First-principles data

Calculations on HfZrN in P3m1 with OFR2 (remark: doubtful: it includes the strain energy of another functional's geometry) yield a formation enthalpy of -1.4 eV atom⁻¹.